Calculated properties

According to rev-vdW-DF2//r2SCAN+rVV10, the reaction O-H* + Ru(chd)(CO)3 → O-Ru(CO)3(chd·H)* (Ru(chd)(CO)3 = tricarbonyl(1,3-cyclohexadiene)ruthenium) on methyl-terminated amorphous SiO2 with residual OH (2.8 Si-CH3 and 1.4 OH per nm²), a model of SiOCH (1.45 nm² cell) (remark: r2SCAN+rVV10 missed its lab check on barriers; one patch of a glass that a learned potential made; the slab may have a lower form) has a ΔE‡ (from the adsorbed state) of 1.26 eV and a transition-state level, with the zero of energy at the separated reactants of 0.66 eV.
At the r2SCAN+rVV10 level, the reaction Si-O + H2O → Si-OH + H-O of one molecule with one Si-O bond in amorphous La2Si2O7 (at one 1.61 Å bond picked for a low transition state, with the attacked Si bonded to 4 O, and the leaving O to 1 Si and 2 La at angles of 115° and 144° to the bond) (remark: barely checked against measurements; a learned potential made the glass; other bonds change too; probably about 0.2 eV too low, to judge by coupled cluster on molecules; the search is unsure in glasses with a metal; the highest of 2 saddles; includes the molecule's move from another atom, where it may react more easily; the attacked bond doesn't fully break) shows an activation energy Ea from the lowest-energy pre-reaction state at the bond of 0.49 eV.
At the r2SCAN+rVV10 level, the reaction WCl5 → WCl4* + Cl* on bare TiN(100) surface (1.16 nm² cell) (remark: this method missed its lab check on barriers) shows a ΔE‡ (from the adsorbed state) of 0.93 eV and a transition-state level, with the zero of energy at the separated reactants of -4.89 eV.
According to optB88-vdW//r2SCAN+rVV10, the reaction O-H* + Mo(PhEt)2 → O-Mo(PhEt)(PhEt·H)* (Mo(PhEt)2 = bis(ethylbenzene)molybdenum) at a full inhibitor layer of acetylacetone (enol) (bound by Hacac + OH* → C5H7O2* + H2O; 3.6 per nm²), less one molecule per cell, on amorphous Al2O3 with 7.2 OH per nm² (1.11 nm² cell) (remark: not checked against measurements; a lower path may exist; an unconfirmed saddle; crowded by its periodic images; one patch of a glass that a learned potential made; the slab has a lower form) has a ΔE‡ (from the adsorbed state) of 3.04 eV.
According to ωB97M-V//r2SCAN+rVV10, the reaction Cl* + H* → HCl(g) (recombinative desorption) at two bonded surface atoms (Ga-Cl and N-H) on otherwise adsorbate-free GaN(10-10) surface (1.32 nm² cell) (remark: r2SCAN+rVV10 missed its lab check on barriers; no saddle was found) has an activation energy of 3.22 eV.
According to rev-vdW-DF2//r2SCAN+rVV10, the etch step (*Ge)2(*GeH)GeH + HF(g) → (*Ge)2(*GeH)GeF + H2(g) (HF replacing H) on germanium (100) surface in the 2×1 reconstruction with one hydrogen atom at each end of every dimer (1.28 nm² cell) (remark: r2SCAN+rVV10 missed its lab check on barriers) has an intrinsic activation barrier (referenced to the adsorbed reactants) of 1.29 eV, a transition-state energy minus the sum of the isolated reactant energies of 1.09 eV and a reverse barrier height measured from the adsorbed product state of 1.55 eV.
At the r2SCAN+rVV10 level, the reaction RuO4 → RuO4* (between the inhibitors) at a full inhibitor layer of benzotriazole (bound by benzotriazole → C6H4N3* + ½ H2; 4.7 per nm²) on clean copper (111) surface (1.48 nm² cell) (remark: not checked against measurements; the adsorbed precursor is ionized, so this holds only at about one per cell; the inhibitors move aside, over an unknown barrier; the top may be a constrained point on the way into the layer) shows a ΔE‡ (from the adsorbed state) of 1.36 eV.
At the ωB97M-V//r2SCAN+rVV10 level, the reaction N-H* + AlMe2Cl → N-AlMeCl* + CH4 (first ligand exchange) on β-Si3N4(0001) with 6.0 NH2 and 6.0 NH per nm² (1.50 nm² cell) (remark: r2SCAN+rVV10 missed its lab check on barriers) shows a transition-state energy relative to the adsorbed state of 1.56 eV, a ΔE‡ measured from the infinitely separated reactants of -0.19 eV and an activation energy of the reverse reaction starting from the adsorbed products of 1.35 eV.
According to RPBE//r2SCAN+rVV10, the reaction PH2* → PH* + H* (decomposition of an adsorbed fragment; the group's H moves to a surface Si atom that is two bonds from its site, and its P atom bonds to a surface Si atom that is two bonds from its site) at the two atoms of one dimer (Si-PH2 and Si-H) on otherwise clean Si(001)-2x1 strained in plane by −1.5% (2.29 nm² cell) (remark: r2SCAN+rVV10 missed its lab check on barriers; a bare dimer is flat rather than buckled in some state) has an activation energy of 1.02 eV and a reverse reaction barrier of 1.08 eV.
According to r2SCAN+rVV10, the etch step CH2F2(g) → CH2F (on 1 O and 1 Zn) + F (on 1 Zn) (CH2F2 breaking its C-F bond) on bare (10-10)-oriented wurtzite ZnO surface (1.34 nm² cell) (remark: not checked against measurements) has an intrinsic activation barrier (referenced to the adsorbed reactants) of 1.49 eV, a transition-state energy minus the sum of the isolated reactant energies of 0.77 eV and an activation energy of the reverse reaction of 2.40 eV.
At the r2SCAN+rVV10 level, the reaction Si-O + HF → Si-F + H-O of one molecule with one Si-O bond in amorphous-phase MgSiO3 (at the bond with the lowest transition state found) (remark: barely checked against measurements; a learned potential made the glass; probably about 0.2 eV too low, to judge by coupled cluster on molecules; the search is unsure in glasses with a metal; the molecule may have easier ways to react; the attacked bond doesn't fully break; includes the molecule's move from another atom, where it may react more easily) shows an activation energy Ea from the lowest-energy pre-reaction state at the bond of 0.79 eV.
At the r2SCAN on r2SCAN+rVV10 geometries level, the reaction Si-F + HCl → Si-Cl + HF of one molecule with one Si-F bond in 7 at.% F-doped silica glass (SiOF) modeled as Si36F8O68 (at the bond with the lowest transition state found) (remark: barely checked against measurements; the glass is a bond-switching model; probably about 0.2 eV too low, to judge by coupled cluster on molecules) shows an activation energy Ea from the lowest-energy pre-reaction state at the bond of 1.65 eV.
According to ωB97M-V//r2SCAN+rVV10, the reaction Si-H* + PH3 → Si-PH2* + H2 on Si0.5Ge0.5(100)-2×1 surface with one hydrogen atom bonded to each end of every dimer (1.22 nm² cell) (remark: r2SCAN+rVV10 missed its lab check on barriers; one random arrangement of the alloy) has a ΔE‡ (from the adsorbed state) of 2.58 eV and a transition-state level, with the zero of energy at the separated reactants of 2.28 eV.
According to ωB97M-V//r2SCAN+rVV10, the reaction Al(CH3)3(g) → Al(CH3)2* + CH3* (dissociative adsorption; Al(CH3)2 goes to the As atom and CH3 to the Al atom) at two bonded surface atoms (bare Al and bare As) on clean AlAs (110) (1.36 nm² cell) (remark: r2SCAN+rVV10 missed its lab check on barriers) has a transition-state energy relative to the adsorbed state of 0.22 eV, a ΔE‡ measured from the infinitely separated reactants of -1.38 eV, a reverse reaction barrier of 0.33 eV and a ΔE‡_overall, largest rise from any state to a subsequent one of 0.22 eV.
According to r2SCAN+rVV10, the reaction Si-C + CH3OH → Si-OCH3 + H-C of one molecule with one Si-C bond in hydrogenated amorphous silicon carbonitride (a-SiCN:H, 39 at.% H, Si36N22C28H54 cell) (at the bond with the lowest transition state found) (remark: barely checked against measurements; the glass is a bond-switching model; probably about 0.2 eV too low, to judge by coupled cluster on molecules) has an activation energy Ea from the lowest-energy pre-reaction state at the bond of 0.93 eV.
According to RPBE//r2SCAN+rVV10, the reaction O-Hf(NEtMe)3* + H2O → O-Hf(NEtMe)2(OH)* + HNEtMe (co-reactant's ligand exchange; following O-H* + Hf(NEtMe)4 → O-Hf(NEtMe)3* + HNEtMe; the grafted Hf is bonded to two O of the surface) on hydroxylated m-ZrO2(-111) (4.5 bridging OH nm⁻²) (1.33 nm² cell) (remark: r2SCAN+rVV10 missed its lab check on barriers; a higher saddle may lie on the way; the barrier may be largely the molecule's release from another site) has a transition-state energy relative to the adsorbed state of 0.82 eV, a ΔE‡ measured from the infinitely separated reactants of 0.31 eV and an activation energy of the reverse reaction starting from the adsorbed products of 0.66 eV.
At the rev-vdW-DF2//r2SCAN+rVV10 level, the reaction EtOH → C2H5O* + H* (by C-H scission; EtOH = ethanol) on clean ruthenium (0001) surface (1.01 nm² cell) (remark: r2SCAN+rVV10 missed its lab check on barriers) shows a ΔE‡ (from the adsorbed state) of 0.59 eV and a transition-state level, with the zero of energy at the separated reactants of -0.23 eV.
According to r2SCAN+rVV10, the reaction SiMe2(nBu)(NMe2) → SiMe2(nBu)* + NMe2* (SiMe2(nBu)(NMe2) = butyl(dimethylamino)dimethylsilane) on clean tungsten (110) surface (1.13 nm² cell) (remark: this method missed its lab check on barriers; a lower path may exist; crowded by its periodic images) has a ΔE‡ (from the adsorbed state) of 0.54 eV and a transition-state level, with the zero of energy at the separated reactants of -1.18 eV.
At the optB88-vdW//r2SCAN+rVV10 level, the reaction Mo(C6H6)2 → C12H11Mo* + H* (by C-H scission) at a full inhibitor layer of aniline (bound by aniline → C6H6N* + ½ H2; 2.6 per nm²) on bare Mo(110) (1.54 nm² cell) (remark: not checked against measurements; an unconfirmed saddle; the inhibitors move aside, over an unknown barrier) shows a ΔE‡ (from the adsorbed state) of 1.79 eV.
According to rev-vdW-DF2//r2SCAN+rVV10, the reaction MoCl5 → MoCl4* + Cl* at a full inhibitor layer of bis(dimethylamino)dimethylsilane (bound by SiMe2(NMe2)2 → SiC6H17N2* + ½ H2; 0.7 per nm²) on clean cobalt (0001) surface (1.47 nm² cell) (remark: not checked against measurements; its electronic state is in doubt; other bonds change too) has a ΔE‡ (from the adsorbed state) of -0.06 eV.
At the HSE06-D3(BJ)//r2SCAN+rVV10 level, the reaction SiH3CH3(g) → SiH2CH3* + H* (dissociative adsorption; SiH2CH3 goes to the Ge atom and H to the Si atom) at the two atoms of one dimer (bare Si and bare Ge) on clean Si0.75Ge0.25(001)-2×1, strained to the lattice of Si (−1.0%) (2.36 nm² cell) (remark: r2SCAN+rVV10 missed its lab check on barriers; one random arrangement of the alloy) shows a transition-state energy relative to the adsorbed state of 0.56 eV, a ΔE‡ measured from the infinitely separated reactants of -0.22 eV, a reverse reaction barrier of 1.86 eV and a ΔE‡_overall, largest rise from any state to a subsequent one of 0.56 eV.
According to rev-vdW-DF2//r2SCAN+rVV10, the reaction In (adatom) + Ga (top layer) → In (top layer) + Ga (adatom) (an adatom's exchange into the top layer) on clean GaAs(110) (1.35 nm² cell) (remark: not checked against measurements) has an activation energy of 1.30 eV and a reverse reaction barrier of 0.86 eV.
According to r2SCAN+rVV10, the reaction Mg(C5H5)2(g) → MgC5H5* + C5H5* (dissociative adsorption; MgC5H5 goes to the In atom and C5H5 to the P atom) at two top atoms that surface each other across a trough (bare In and bare P) on clean InP(110) (1.47 nm² cell) (remark: this method missed its lab check on barriers; a lower path may exist) has an activation barrier from an intermediate of 1.28 eV, a ΔE‡ measured from the infinitely separated reactants of 0.13 eV, an activation energy of the reverse reaction starting from an intermediate of 0.30 eV and a ΔE‡_overall, largest rise from any state to a subsequent one of 1.28 eV.
At the optB88-vdW//r2SCAN+rVV10 level, the reaction butanal → C4H7O* + H* (by C-H scission) on amorphous WO3 with 4.1 OH per nm² (a model of tungsten's native oxide) (1.46 nm² cell) (remark: r2SCAN+rVV10 missed its lab check on barriers; a higher saddle may lie on the way; an unconfirmed saddle; its electronic state is in doubt; one patch of a glass that a learned potential made) shows a ΔE‡ (from the adsorbed state) of 2.32 eV and a transition-state level, with the zero of energy at the separated reactants of 1.14 eV.